Computed values

| Formula | System | Theory | Remark | Result |
|---|---|---|---|---|
| WO3 in the amorphous state | reaction W-O + HF → W-F + H-O of one molecule with one W-O bond, at one 1.69 Å bond picked as typical, with the attacked W bonded to 6 O, and the leaving O to 1 W, at the transition state | r2SCAN+rVV10 | a learned potential made the glass; its cells are open ones, with large voids; the attacked bond doesn't fully break | imaginary wavenumber with the rest of the glass held still 928 cm-1; distance from the attacked W to the leaving O 1.80 Å; distance from the attacked W to the molecule's F 2.20 Å; distance from the molecule's F to the transferred H 1.16 Å; distance from the leaving O to the transferred H 1.23 Å |
| low-density amorphous form of SiO2 | reaction Si-O + HCl → Si-Cl + H-O of one molecule with one Si-O bond, TS structure for a 1.62 Å scissile bond chosen as representative, where the attacked silicon has 4 O ligands and the leaving oxygen binds 2 Si at 129° to the bond | r2SCAN+rVV10 | the glass is a bond-switching model | imaginary wavenumber with the rest of the glass held still 151 cm-1; distance from the attacked Si to the leaving O 1.83 Å; distance from the attacked Si to the molecule's Cl 2.47 Å; distance from the molecule's Cl to the transferred H 2.09 Å; distance from the leaving O to the transferred H 1.01 Å |
| hydrogenated amorphous silicon, with 10% H (modelled as H12Si108) | reaction Si-H + CH3OH → Si-OCH3 + H2 of one molecule with one Si-H bond, at one 1.5 Å bond picked as typical, with the attacked Si bonded to H at 1.50, Si at 2.38, Si at 2.39 and Si at 2.41 Å, and the leaving H to 1 Si, at the transition state | r2SCAN+rVV10 | a learned potential made the glass | imaginary wavenumber with the rest of the glass held still 1276 cm-1; distance from the attacked Si to the leaving H 1.75 Å; distance from the attacked Si to the molecule's O 1.84 Å; distance from the molecule's O to the transferred H 1.14 Å; distance from the leaving H to the transferred H 1.13 Å |
| P-doped silica glass (PSG, atomic P/Si = 1/8, Si32P4O74 supercell) | reaction Si-O + H2S → Si-SH + H-O of one molecule with one Si-O bond, at the transition state for a single 1.63 Å bond picked because its product lies low, with 4 O on the attacked Si and 2 Si on the leaving O at 137° to the bond | r2SCAN+rVV10 | the glass is a bond-switching model | imaginary wavenumber with the rest of the glass held still 494 cm-1; distance from the attacked Si to the leaving O 1.79 Å; distance from the attacked Si to the molecule's S 2.38 Å; distance from the molecule's S to the transferred H 1.88 Å; distance from the leaving O to the transferred H 1.13 Å |
| GeSe2 in the amorphous state | reaction Ge-Se + NH3 → Ge-NH2 + H-Se of one molecule with one Ge-Se bond, transition state for one 2.4 Å Ge–Se bond chosen for a low TS energy, attacked Ge bonded to 4 Se, leaving Se bonded to 2 Ge with a bond angle of 79° | r2SCAN+rVV10 | a learned potential made the glass; a higher saddle may lie on the way | imaginary wavenumber with the rest of the glass held still 240 cm-1; distance from the attacked Ge to the leaving Se 4.28 Å; distance from the attacked Ge to the molecule's N 1.84 Å; distance from the molecule's N to the transferred H 2.30 Å; distance from the leaving Se to the transferred H 1.48 Å |